First-principles data

BaMgPdZn (space group R3m), neutral Pd interstitial, 32-atom cell
functional: DFT-HSE06
N(E) within ~0.4 eV of E_F: 0.451 states/eV per atom

B8 MgTe, point defect Fe_Mg, 1 out of 36
functional: DFT-PBEsol
net magnetic moment of the simulation cell (spin only): 4 Bohr magnetons
largest single-site spin moment (m_max): 3.317 Bohr magnetons